Formula; Symmetry; System; Functional; Theoretical band gap E_g [eV]
KLaSSe; R3m; -; HSE06; 3.19
Y2Pt2Ni; Immm; -; HSE06; 0.00
SrLi2S2; P-3m1; -; DD-r2SCANH; 5.07
NbRuIrCo; Pmmm; at a pressure of 1.5 GPa; MGGAC; 0.00